Calculated properties

Compound  Space group  Functional  Result
orthorhombic GeTeSe  Pmm2  r2SCAN+rVV10  mean Bader charge (Ge) 0.68 e; mean Bader charge (Te) -0.15 e; mean Bader charge (Se) -0.53 e
tetragonal MgNi₄Al₈ intermetallic  I4/mmm  r2SCAN meta-GGA  mean Bader charge (Mg) 1.64 e; mean Bader charge (Ni) -2.50 e; mean Bader charge (Al) 1.04 e
monoclinic RbLiCaBr₄ (rubidium lithium calcium bromide)  P2₁/m  r2SCAN+rVV10  mean Bader charge (Rb) 0.86 e; mean Bader charge (Li) 0.88 e; mean Bader charge (Ca) 1.59 e; mean Bader charge (Br) -0.83 e
orthorhombic MnZn₅ intermetallic  Cmmm  r2SCAN meta-GGA  mean Bader charge (Mn) 0.44 e; mean Bader charge (Zn) -0.09 e
tetragonal Hf₆ZnAl intermetallic  P4/mmm  r2SCAN meta-GGA  mean Bader charge (Hf) 0.35 e; mean Bader charge (Zn) -1.15 e; mean Bader charge (Al) -0.97 e
cubic NaSrFeH₆ (sodium strontium iron hydride)  F-43m  r2SCAN meta-GGA  mean Bader charge (Na) 0.86 e; mean Bader charge (Sr) 1.53 e; mean Bader charge (Fe) 0.62 e; mean Bader charge (H) -0.50 e
cubic MnCo₃ intermetallic  Fm-3m  r2SCAN meta-GGA  mean Bader charge (Mn) 0.47 e; mean Bader charge (Co) -0.16 e
orthorhombic LaGeSb  Cmcm  r2SCAN+rVV10  mean Bader charge (La) 1.48 e; mean Bader charge (Ge) -0.93 e; mean Bader charge (Sb) -0.55 e